At the HSE06 on r²SCAN geometries level, an O atom (bonded to 4 In at 2.12 to 2.31 Å) in a-In-Ga-O (cation ratio In:Ga = 3:1) (quenched sample no. 4, free of defects) (remark: such values missed their lab check; a learned potential made the glass) shows a C_Q(¹⁷O) of 2.49 MHz.
According to DFT-r2SCAN, an O atom (bonded to 2 In and 1 Zn; 3.24 Å from the defect) at an O vacancy (charge 0; the missing O was bonded to 1 Ga and 3 Zn; nearest metals Zn at 1.5 Å, Ga at 1.5 Å, Zn at 2.0 Å, Zn at 2.3 Å and Zn at 3.4 Å) in amorphous oxide with a metal composition of In:Ga:Zn = 1:3:6 (remark: such values missed their lab check; a learned potential made the glass) has a C_Q(¹⁷O) of 5.98 MHz and an electric field gradient asymmetry parameter of 0.34.